r²SCAN predicts that TaNbSb4 (space group Cm) has a solar energy absorption of an opaque layer of 51 %, a visible light transmittance of a 10 nm film of 20 %, a width of the energy range where the principal components of Re ε differ in sign of 0.00 eV and an avg. Im ε_inter for λ from 800 to 2500 nm of 17.